DFT results

| compound | space group | system | method | remark | result |
|---|---|---|---|---|---|
| titanium disilicide (TiSi2) | Fddd, No. 70 | free-standing 0.64 nm thick (001) film, cell axes a, b, c in order of increasing length, atomic layers: 3, adsorbate: ordered atomic N on the top side, areal density: 5.1 atoms/nm² | PBEsol on rescaled r2SCAN geometries | not checked against measurements | [E(slab + n N) − E(slab) − (n/2) E(N2)]/n without ZPE -1.57 eV |
| bare W(100) | - | one impact of a neutral 15 eV He atom, incident along the normal, on a line that passes 1.18 Å from W at the top and 1.37 Å from W 1.5 Å below the top, slab at 0 K, depths below the host's highest atom, negative above it | r2SCAN molecular dynamics | one trajectory, not a mean | increase in potential energy at t = 0.5 fs 0.03 eV; increase in potential energy at t = 2.9 fs 0.12 eV; increase in potential energy at t = 5.3 fs 0.33 eV; increase in potential energy at t = 7.8 fs 1.01 eV; increase in potential energy at t = 10.4 fs 4.24 eV; increase in potential energy at t = 13.4 fs 4.72 eV |
| Cu | Fm-3m | F-N pair (F on Cu's site and interstitial N), 108-site supercell, 3.46 Å apart, sharing 1 host neighbour, N beside 6 Cu | DFT (r2SCAN) | - | change in relaxation volume upon pair formation 0.5 Å^3; maximum host-atom displacement 0.20 Å; partial charge on fluorine from Bader analysis -0.76 e; minimum F-Cu distance 2.17 Å; off-centre shift of fluorine relative to its lattice site 0.60 Å; partial charge on nitrogen from Bader analysis -1.21 e |
| a regular Si-Si bond near the interface of Si4O5N2 on Si(001) | - | 1.0 Å into the Si from interface 1, total charge 0, reaction: Si-Si + NH3 → Si-NH2 + H-Si | r2SCAN + harmonic transition-state theory | one path at one site in one model; only H's modes are counted; no tunnelling; not checked against measurements | forward kinetic isotope effect, kH/kD, at 125 °C 5.1; forward kinetic isotope effect, kH/kD, at 400 °C 2.7; kinetic isotope effect on the reverse rate constant, kH/kD, at 125 °C 2.0; kinetic isotope effect on the reverse rate constant, kH/kD, at 400 °C 1.7 |
| CH3C(CH2)NC(CH3)NC(CH3)CH3* ⟶ CH3C(CH2)NC(CH3)NC(CH2)CH3* + H* at the Ni-terminated (100) facet of δ-phase Ni2Si (lattice constants b < a < c) | - | - | harmonic transition-state theory on optB88-vdW//rev-vdW-DF2 | the same calculation in rev-vdW-DF2 missed its lab check on barriers | 200 °C forward rate constant, log10(k/s⁻¹) 8.5; 300 °C forward rate constant, log10(k/s⁻¹) 9.3; 400 °C forward rate constant, log10(k/s⁻¹) 9.9; log10 kb (s⁻¹ per site, unit coverages) at 300 °C 6.8; log10 of the reactive sticking probability at 300 °C 0.0 |
| gaseous InF2(OH) | - | name: difluoro(hydroxo)indium | ωB97X-D3(BJ) | - | ZPE 0.454 eV; harmonic wavenumber of the lowest-frequency vibration 111 cm-1; highest harmonic frequency ω_max 3882 cm-1 |
| zinc-blende InP | F-43m | interstitial H, charge +1, C3v symmetry, local vibrational mode: the highest of 4 found about its light atoms, mainly a stretch of P-H | DFT (r2SCAN) | further local modes may be missing | Δω_harm (H→D at the defect) -667.3 cm-1; harmonic H/D frequency ratio with the defect's H replaced by D 1.395 |
| Lu-doped wurtzite GaN with Lu on 41.7% of cation sites | - | fully relaxed, single Ga28Lu20N48 SQS | r2SCAN+rVV10 | - | Q_Bader(Ga), mean 1.62 e; Q_Bader(Lu), mean 1.93 e; Q_Bader(N), mean -1.75 e |